Calculated properties

| crystal | space group | functional | remark | electron effective mass [mₑ] |
|---|---|---|---|---|
| InGa4AlN6 | P3m1 | r2SCAN | - | 0.19 |
| Tl2InH3F6 | C2/m | r2SCAN | - | 0.58 |
| Ca3Al2S6 | R3 | LDA | - | 0.38 |
| GeSbO2I | I4mm | revTPSS | doubtful | 0.28 |
| MgGa2Se2STe | P1 | PBEsol+D3(BJ) | - | 0.18 |
| SnHfSi2O8 | P2/m | N12 | - | 0.62 |
| Mg2AlIn3O8 | R-3m | r2SCAN | - | 0.30 |
| AlB2P2Sb | P3m1 | PBEsol | doubtful: the gap is so narrow that the bands may be inverted | 0.36 |
| RbMgSbI6 | P312 | r2SCAN | doubtful: two programs disagree under PBEsol | 1.34 |
| As4O5 | P21/m | HSE06+D3(BJ) | - | 0.58 |
| HfPd2O6 | P-31m | AK13 | doubtful | 0.70 |
| Y2Si2O7 (YPS) | Fd-3m | r2SCAN | - | 1.32 |
| GePb2SiC3Sn | P1 | HSEsol | - | 0.14 |
| KBrF2 | P63/mmc | r2SCAN | - | 1.08 |
| K2BaSrSb2 | P-4m2 | HSE06 | - | 0.22 |
| Rb4AuBr3 | Cmmm | r2SCAN | doubtful | 0.85 |
| HgZn4SSe4 | R3m | PBEsol | doubtful: the gap is so narrow that the bands may be inverted | 0.05 |
| ZnPbHgSnS4 | Pmm2 | HSE06 | doubtful: the gap is so narrow that the bands may be inverted | 0.23 |
| Be3Zn5S8 | P3m1 | r2SCAN | - | 0.28 |
| KNaYScTe4 | P2/m | PBEsol+D3(BJ)-ATM | doubtful | 0.48 |
| Cd2Zn6S5Se3 | P3m1 | LMBJ | - | 0.29 |
| CdAlGaSe2Te2 | C2 | PBEsol | - | 0.16 |
| CsRbKSb | F-43m | LDA (VWN) | - | 0.10 |
| K2ThSb2 | P-3m1 | r2SCAN | - | 0.67 |
| LaCuO2 | Pmma | r2SCAN | - | 0.64 |
| CdAlSbSe | R3m | LDA | - | 0.07 |
| VIrGe | F-43m | HSE06 | - | 0.45 |
| NaCuS | P63/mmc | r2SCAN | - | 0.16 |
| NbRhSi | F-43m | HSE06 | - | 0.22 |
| Ca2WO5 | C2/c | HSE06 | - | 0.97 |
| CdZn5Se2Te4 | P3m1 | LDA | - | 0.09 |
| NaICl2 | P63/mmc | r²SCAN+SOC | - | 0.64 |